Simulation summary

K3LaO3 in Imma, No. 74 / r²SCAN / energy spacing of the two uppermost valence bands: 0.00 eV
Pd4CuAg4 in I4/mmm, No. 139 / r²SCAN / perceptual lightness L*: 80 / CIE a*: 0.00 / CIELAB yellow-blue coordinate b*: 6 / colour coordinate C* (CIELAB): 6
Rb2TaOCl5 in I4mm, No. 107 / HSE / calculated lowest direct bandgap: 3.93 eV / bandgap calculated with spin–orbit coupling (SOC): 3.88 eV / calculated lowest direct bandgap including spin-orbit interaction: 3.89 eV
MgCN2 (magnesium cyanamide) in I-42d, No. 122 / r2SCAN shifted to the HSE06 gap / static index of refraction (electronic only): 1.72 / ε_inf: 2.95 / index of refraction n for 589 nm light: 1.75 / long-wavelength birefringence: 0.420 / Δn at 589 nm: 0.449 / Abbe's number: 38
C4H4BaO6 (barium tartrate) in P2_12_12_1, No. 19 / r2SCAN+rVV10 shifted to the HSE06 gap / energy at which direct absorption first reaches 1 per micrometre: 6.47 eV / calculated optical absorption onset relative to E_g: 0.05 eV / energy at which direct absorption first reaches 10 per micrometre: 7.35 eV / α_direct at λ = 589 nm: 0.00 per μm / maximum theoretical PV efficiency for a 0.5-micrometer-thick absorber (direct absorption only): 0.0 %
InHfTe2 in P-3m1, No. 164 / r2SCAN+rVV10 / occupation n_5p per Te atom: 4.3 / tellurium 5p band centre (filled states only, Fermi level at zero): -3.64 eV
Pd8Ga2Se in C2/m, No. 12 / r²SCAN / volume-normalised absorption cross-section of a small spherical particle in water over 400–700 nm: 17 μm²/μm³ / volume-normalised absorption cross-section of a small spherical particle in water over 700–1350 nm: 6.0 μm²/μm³
SrNbVO6 in P3 / r²SCAN / EFG tensor eigenvalue V_zz for Sr: -3.16 ×10²¹ V/m² / asymmetry parameter η of the Sr EFG tensor: 0.00 / modulus of the strontium nuclear quadrupole coupling e²Qq/h: 23.3 MHz / frequency of the uppermost Sr NQR line: 3.89 MHz / EFG tensor eigenvalue V_zz for Nb: 7.87 ×10²¹ V/m² / asymmetry parameter η of the Nb EFG tensor: 0.00
Fe3Ni in P2/m, No. 10 / r²SCAN / 11 component of the elastic stiffness tensor in Voigt notation: 376 GPa / 12 component of the elastic stiffness tensor in Voigt notation: 92.7 GPa / 13 component of the elastic stiffness tensor in Voigt notation: 83.3 GPa / 22 component of the elastic stiffness tensor in Voigt notation: 313 GPa / 23 component of the elastic stiffness tensor in Voigt notation: 161 GPa / 33 component of the elastic stiffness tensor in Voigt notation: 325 GPa
Cs2PtAs2S6 in P-3, No. 147 / r2SCAN+rVV10 / heat of formation: -0.7 eV per atom
Ba2Ni2Al in C2/c, No. 15 / r²SCAN / Ni–Al nearest-neighbor distance: 2.42 Å / Ba–Ni nearest-neighbor distance: 3.23 Å
C14H18O12S2Zn in P-1, No. 2 / r2SCAN+rVV10 / occupation n_2p per O atom: 4.8 / centroid of the occupied O 2p PDOS (E_VBM = 0): -4.30 eV / occupation n_3p per S atom: 2.4 / centroid of the occupied S 3p PDOS (E_VBM = 0): -5.08 eV
La2Ni3PdAs4 in P-4m2, No. 115 / r²SCAN / shear modulus: 53.2 GPa / E-modulus: 139 GPa / ν: 0.31 / density: 8.08 g/cm³ / K: 122 GPa / universal elastic anisotropy index: 0.11
La4Bi2SeS in Imma, No. 74 / r2SCAN+rVV10 / DOS at the Fermi level (SOC included): 0.37 per eV per atom
C15H14N2O2 in Pc, No. 7 / r2SCAN+rVV10 / ⟨V_Bader⟩(C): 9.4 Å3 / ⟨V_Bader⟩(H): 6.2 Å3 / ⟨V_Bader⟩(O): 17.4 Å3 / ⟨V_Bader⟩(N): 14.7 Å3
Cs2KP in P6_3/mmc, No. 194 / r2SCAN+rVV10 / EFG tensor eigenvalue V_zz for Cs: -5.37 ×10²¹ V/m² / asymmetry parameter η of the Cs EFG tensor: 0.00 / modulus of the cesium nuclear quadrupole coupling e²Qq/h: 0.446 MHz / frequency of the uppermost Cs NQR line: 0.095 MHz / EFG tensor eigenvalue V_zz for K: 4.68 ×10²¹ V/m² / asymmetry parameter η of the K EFG tensor: 0.00